{"compound": "CH₃OH(ads) → CH₃(ads) + OH(ads) on Mo(321)", "method": "harmonic transition-state theory on optB88-vdW//rev-vdW-DF2", "remark": "the same calculation in rev-vdW-DF2 missed its lab check on barriers", "log₁₀ of the forward rate constant kf (s⁻¹) at 200 °C": 7.0, "log₁₀ of the forward rate constant kf (s⁻¹) at 300 °C": 8.2, "log₁₀ of the forward rate constant kf (s⁻¹) at 400 °C": 9.1, "log10 of the reverse rate coefficient in s⁻¹ per surface site at 300 °C, for unit coverages of the reacting species": -12.9, "log10 of the reaction probability per gas-surface collision at 300 °C": -0.1}
{"compound": "CH₃C(C)C(CH)CH₃* + O* → CH₃C(C)C(C)CH₃* + OH* on Ru(101̄1)", "method": "harmonic transition-state theory on optB88-vdW//rev-vdW-DF2", "remark": "the same calculation in rev-vdW-DF2 missed its lab check on barriers", "log10 of the forward rate constant in s⁻¹ at 200 °C, per site at unit coverages": -0.7, "log10 of the forward rate constant in s⁻¹ at 300 °C, per site at unit coverages": 1.8, "log10 of the forward rate constant in s⁻¹ at 400 °C, per site at unit coverages": 3.5, "log10 of the reverse rate coefficient in s⁻¹ per surface site at 300 °C, for unit coverages of the reacting species": 2.2}
{"compound": "reaction HMe-amd* → Me-amd* + H* on Al/Ni-terminated NiAl(110)", "system": "HMe-amd: N,N'-dimethylacetamidine, Me-amd: N,N'-dimethylacetamidinate", "method": "harmonic transition-state theory on r²SCAN+rVV10//rev-vdW-DF2", "remark": "the same calculation in rev-vdW-DF2 missed its lab check on barriers", "log₁₀ of the forward rate constant kf (s⁻¹) at 200 °C": 9.4, "log₁₀ of the forward rate constant kf (s⁻¹) at 300 °C": 10.3, "log₁₀ of the forward rate constant kf (s⁻¹) at 400 °C": 11.0, "log10 of the reverse rate coefficient in s⁻¹ per surface site at 300 °C, for unit coverages of the reacting species": 4.6, "log10 of the reaction probability per gas-surface collision at 300 °C": 0.0}
{"compound": "reaction Ir(MeCp)(chd)* + O* → Ir(MeCp)* + cyclo[CH(O)CHCH2CH2CHCH]* on Ir(111) precovered with 7.4 O per nm²", "system": "1.61 nm² cell, chd: 1,3-cyclohexadiene", "method": "harmonic transition-state theory on r²SCAN+rVV10//rev-vdW-DF2", "remark": "the same calculation in rev-vdW-DF2 missed its lab check on clean surfaces' barriers; an adsorbed state may be short-lived; the path may rise further; only an estimate, as no saddle converged; may be too fast, as any rise to the separated fragments isn't counted", "log10 of the forward rate constant in s⁻¹ at 200 °C, per site at unit coverages": -1.4, "log10 of the forward rate constant in s⁻¹ at 300 °C, per site at unit coverages": 1.1, "log10 of the forward rate constant in s⁻¹ at 400 °C, per site at unit coverages": 2.9}
{"compound": "CH₃CHOH(ads) → CH₃CHO(ads) + H(ads) on the Co(0001) surface", "method": "harmonic transition-state theory on rev-vdW-DF2", "remark": "this method missed its lab check on barriers", "log₁₀ of the forward rate constant kf (s⁻¹) at 200 °C": 8.4, "log₁₀ of the forward rate constant kf (s⁻¹) at 300 °C": 9.3, "log₁₀ of the forward rate constant kf (s⁻¹) at 400 °C": 10.0, "log10 of the reverse rate coefficient in s⁻¹ per surface site at 300 °C, for unit coverages of the reacting species": 2.8}
{"compound": "the reaction RhH(PF3)3* → Rh(PF3)3* + H* on Rh(111)", "method": "harmonic transition-state theory on rev-vdW-DF2", "remark": "this method missed its lab check on barriers", "log₁₀ of the forward rate constant kf (s⁻¹) at 200 °C": 12.9, "log₁₀ of the forward rate constant kf (s⁻¹) at 300 °C": 12.9, "log₁₀ of the forward rate constant kf (s⁻¹) at 400 °C": 12.9}
{"compound": "reaction TaCpN(CO)* → TaCpN* + CO* on N-terminated ε-TaN(10-11)", "method": "harmonic transition-state theory on r²SCAN+rVV10//rev-vdW-DF2", "remark": "the same calculation in rev-vdW-DF2 missed its lab check on barriers", "log₁₀ of the forward rate constant kf (s⁻¹) at 200 °C": 5.9, "log₁₀ of the forward rate constant kf (s⁻¹) at 300 °C": 7.2, "log₁₀ of the forward rate constant kf (s⁻¹) at 400 °C": 8.0, "log10 of the reverse rate coefficient in s⁻¹ per surface site at 300 °C, for unit coverages of the reacting species": 7.8}
{"compound": "SiHF(ads) → SiF(ads) + H(ads) on C54-TiSi₂(131) (Si/Ti termination, a < b < c)", "method": "harmonic transition-state theory on r²SCAN+rVV10//rev-vdW-DF2", "remark": "the same calculation in rev-vdW-DF2 missed its lab check on barriers", "log₁₀ of the forward rate constant kf (s⁻¹) at 200 °C": 9.0, "log₁₀ of the forward rate constant kf (s⁻¹) at 300 °C": 9.8, "log₁₀ of the forward rate constant kf (s⁻¹) at 400 °C": 10.3, "log10 of the reverse rate coefficient in s⁻¹ per surface site at 300 °C, for unit coverages of the reacting species": 11.2}
{"compound": "elementary step *CH₃C(O)₂CHC(CH₃)O → *acac + *O over Ni(111)", "system": "acac: acetylacetonate", "method": "harmonic transition-state theory on r²SCAN+rVV10//rev-vdW-DF2", "remark": "the same calculation in rev-vdW-DF2 missed its lab check on barriers", "log₁₀ of the forward rate constant kf (s⁻¹) at 200 °C": 11.7, "log₁₀ of the forward rate constant kf (s⁻¹) at 300 °C": 11.9, "log₁₀ of the forward rate constant kf (s⁻¹) at 400 °C": 12.1, "log10 of the reverse rate coefficient in s⁻¹ per surface site at 300 °C, for unit coverages of the reacting species": 4.6}
{"compound": "the reaction SiH2Cl2* → SiH2Cl* + Cl* on Si-terminated tetragonal WSi2(112)", "method": "harmonic transition-state theory on r²SCAN+rVV10//rev-vdW-DF2", "remark": "the same calculation in rev-vdW-DF2 missed its lab check on barriers", "log₁₀ of the forward rate constant kf (s⁻¹) at 200 °C": 6.0, "log₁₀ of the forward rate constant kf (s⁻¹) at 300 °C": 7.0, "log₁₀ of the forward rate constant kf (s⁻¹) at 400 °C": 7.8, "log10 of the reverse rate coefficient in s⁻¹ per surface site at 300 °C, for unit coverages of the reacting species": -5.2, "log10 of the reaction probability per gas-surface collision at 300 °C": -5.6}
{"compound": "cleavage of hydrogen from surface-bound CH₃CHCHC, with CH₂CHCHC and H both staying adsorbed, on CoSi₂(111) terminated by silicon", "method": "harmonic transition-state theory on r²SCAN+rVV10//rev-vdW-DF2", "remark": "the same calculation in rev-vdW-DF2 missed its lab check on barriers", "log₁₀ of the forward rate constant kf (s⁻¹) at 200 °C": 1.4, "log₁₀ of the forward rate constant kf (s⁻¹) at 300 °C": 3.5, "log₁₀ of the forward rate constant kf (s⁻¹) at 400 °C": 5.0, "log10 of the reverse rate coefficient in s⁻¹ per surface site at 300 °C, for unit coverages of the reacting species": 4.4}
{"compound": "Ru(CO)₄* dissociation to Ru(CO)₃* + CO* on RuAl(100)-Al", "method": "harmonic transition-state theory on r²SCAN+rVV10//rev-vdW-DF2", "remark": "the same calculation in rev-vdW-DF2 missed its lab check on barriers; it probably has a faster way to split", "log₁₀ of the forward rate constant kf (s⁻¹) at 200 °C": 12.5, "log₁₀ of the forward rate constant kf (s⁻¹) at 300 °C": 12.5, "log₁₀ of the forward rate constant kf (s⁻¹) at 400 °C": 12.5, "log10 of the reverse rate coefficient in s⁻¹ per surface site at 300 °C, for unit coverages of the reacting species": 5.6, "log10 of the reaction probability per gas-surface collision at 300 °C": 0.0}